Computed values

| compound | symmetry | case | theory | remark | result |
|---|---|---|---|---|---|
| amorphous multicomponent oxide with In, Ga and Zn cations in a mole ratio of 4:2:3 | - | In atom (bonded to 5 O at 2.05 to 2.22 Å), defect-free, melt-quenched sample 3 | LAK on r2SCAN geometries | such values missed their lab check, which had only other elements; a learned potential made the glass | ¹¹⁵In C_Q 205 MHz |
| 2H-aluminum nitride | - | pair made of an oxygen substitutional on nitrogen and an aluminum vacancy, charge 0, spin 1, about Cs symmetry, nucleus: Al with 4 N at 1.82 to 1.92 Å, 3.14 Å from the atom with the most spin, mean of 2 alike | HSE06 | - | ²⁷Al CQ -6.62 MHz; asymmetry of the EFG tensor 0.46; atomic spin population (Voronoi partitioning) -0.003 electrons; integrated s spin density inside the atomic PAW sphere -0.001 electrons; p contribution to the site's PAW-sphere spin magnetisation -0.002 electrons; d-orbital spin population in the atom's PAW sphere 0.001 electrons |
| polar orthorhombic (Pca21) ZrO2 with Sc on 3.12% of the cation sites and Nb on 3.12% of the cation sites | - | stress-free, one quasi-random Zr30ScNbO64 cell, uniform polarization reversal with the polar and spacer layers swapping roles | r2SCAN+rVV10 | this method missed its lab check; another path to the same state is lower; real films switch at far lower fields | intrinsic Ec from the steepest slope of the path (forward) 15.2 MV/cm; intrinsic coercive field for backward switching, from the steepest slope of the energy path 15.6 MV/cm |
| RuO4/bixbyite-Y2O3(111) (clean surface) | - | 0.52 intact molecules per nm² | r2SCAN+rVV10 | not checked against measurements; the gap nearly closes, so it's sensitive to the cell and method | energy of adsorption, negative when adsorption is favorable -1.63 eV |
| gaseous FeCl2(CO)⁻ | - | anion of: carbonyldichloroiron | ωB97M-V//ωB97X-D3(BJ) | - | GS spin multiplicity 4 |
| gas-phase reaction P(iBu)3 → PH(iBu)2 + Me2C=CH2 | - | - | PBE0-D3(BJ) | - | absolute value of the TS imaginary frequency 916 1/cm; r‡(C···H), breaking 2.000 Å; r‡(P···C), breaking 1.801 Å; TS P-H bond distance (bond being made) 1.434 Å |
| amorphous Si3N4, surface groups: 4.3 NH2/nm² + 4.3 NH/nm² | - | tricarbonyl(cycloheptatriene)molybdenum adsorbed on a full inhibitor layer of acetic acid (bound by AcOH + NH2* → C2H3O2* + NH3; 4.3 per nm²), less one molecule per cell,, 1.16 nm² surface unit cell | transition-state theory on rev-vdW-DF2//r2SCAN+rVV10 | not checked against measurements; one patch of a glass that a learned potential made; the slab has a lower form; with estimated vibrations | Arrhenius desorption activation energy of the intact molecule at 250 °C 0.63 eV; lg(k_des/s⁻¹), molecular desorption, T = 150 °C 10.4; lg(k_des/s⁻¹), molecular desorption, T = 250 °C 11.9; lg(k_des/s⁻¹), molecular desorption, T = 350 °C 12.8 |
| HfCl4 adsorbed on an amorphous Al2O3 surface carrying 7.2 F per nm² | - | 0.90 intact molecules per nm² | r2SCAN+rVV10 | one small patch, and a learned potential made the glass; the surface is metastable, as it has a lower form; at best metastable, as a reacted form is lower in r2SCAN+rVV10 | surface deformation energy 0.77 eV; E_def(adsorbate) 0.81 eV; ΔE_int of the deformed adsorbate and slab -3.13 eV; nonlocal dispersion component of E_ads -0.59 eV; ΔZPVE upon adsorption 0.03 eV; highest normal-mode wavenumber of the adsorbate in the harmonic approximation 376 1/cm |
| GaNiHf | P-62m | r2SCAN-relaxed structure | r2SCAN | - | specific Sharvin conductance, (0001) plane 0.579 ×10¹⁵ S/m²; specific Sharvin conductance, (10-10) plane 0.0674 ×10¹⁵ S/m²; specific Sharvin conductance, (11-20) plane 0.0672 ×10¹⁵ S/m²; specific Sharvin conductance, (10-11) plane 0.502 ×10¹⁵ S/m² |
| amorphous In-Zn-O with In:Zn = 1:3 | - | In atom (bonded to 6 O; 3.95 Å from the defect) at an O vacancy holding two H (charge +2; as one H on metal and a hydroxyl; the missing O was bonded to 1 In and 3 Zn; nearest metals Zn at 2.0 Å, Zn at 2.3 Å, Zn at 2.4 Å, In at 2.4 Å and Zn at 3.2 Å) | r2SCAN | not checked against measurements; a learned potential made the glass; without the cell's charged background, about 0.2 eV higher per unit of positive charge; with the core hole its sign may differ | initial-state In 1s core-level shift (CLS) from the mean In binding energy in the defect-free film -0.12 eV; change in the atom's initial-state In 1s binding energy on introducing the defect 0.07 eV |
| amorphous multicomponent oxide with In, Ga and Zn cations in a mole ratio of 2:1:2 | - | In atom (bonded to 4 O; 3.50 Å from the defect) at interstitial H (charge +1; as a hydroxyl; nearest metals Zn at 2.4 Å, Zn at 2.5 Å, In at 2.8 Å, Ga at 3.0 Å and In at 3.1 Å) | r2SCAN | not checked against measurements; a learned potential made the glass; without the cell's charged background, about 0.2 eV higher per unit of positive charge; with the core hole its sign may differ | initial-state In 1s core-level shift (CLS) from the mean In binding energy in the defect-free film 0.24 eV; change in the atom's initial-state In 1s binding energy on introducing the defect 0.08 eV |
| Pt on N's site in free-standing monolayer h-BN | - | - | dielectric-dependent range-separated hybrid r2SCAN | such values missed their lab check | transition level ε(0/+) measured from the VBM 3.22 eV; CTL (+1/0) w.r.t. vacuum -4.63 eV; transition level ε(-/0) measured from the VBM 6.41 eV; CTL (0/-1) w.r.t. vacuum -1.44 eV |
| Ru(0001)-(2×2) with 0.25 ML of O in hcp sites | - | Br atom (bonded to Hf, and to Ru of the surface) of intact adsorbed HfBr4, at a coverage of 0.99/nm² | r2SCAN on r2SCAN+rVV10 geometries | partly dissociated, with a bond stretched by over 18%; a bond of the surface opens | Bader atomic charge q(Br) in the electronic ground state -0.50 e; Bader atomic charge q(Br) in the core-hole final state, hole charge counted 0.03 e; adsorbate Bader electron gain in the core-hole state (overstates charge transfer) 0.60 |
| bare Cu(111) slab | - | In atom (in ClIn; bonded to Cl, and to 3 Cu of the surface) of reacted InCl3 (split into ClIn (on Cu) and 2 × Cl (on Cu)), at a coverage of 1.14/nm² | r2SCAN+rVV10 | other products may be lower | In–Cl bond length 2.32 Å; shortest adsorbate–surface In–Cu distance 2.57 Å; longest In–Cu bond length to the surface 2.63 Å; height above the topmost non-hydrogen atom of the adsorbate-free surface 2.1 Å |
| gas-phase dissociative ionization e⁻ + SiCl2(NMe2)2 → SiCl(NMe2)2⁺ + Cl + 2 e⁻ | - | - | ωB97M-V//ωB97X-D3(BJ) | not checked against measurements | thermodynamic threshold energy at 0 K 10.70 eV |
| (100) face of Si0.5Ge0.5, 2×1 reconstructed and covered with one hydrogen per dimer atom, after gaining 4.9 HCl units per square nanometer | - | recoil ejection of GeH2 from the surface, kick along the outward normal to the group GeH2 as a whole, which has 1 Ge-Si and 1 Ge-Ge bonds to the surface and whose Ge lies 3.36 Å below the highest atom, 1.22 nm² cell at 0 K, one trajectory after a recoil of 5.831 eV | r2SCAN molecular dynamics | - | Δz(GeH2, t = 13.99 fs) 0.53 Å; Δz(GeH2, t = 29.39 fs) 1.03 Å; Δz(GeH2, t = 49.19 fs) 1.53 Å; Δz(GeH2, t = 77.79 fs) 2.01 Å; Δz(GeH2, t = 123.2 fs) 2.51 Å; Δz(GeH2, t = 180.55 fs) 3.01 Å |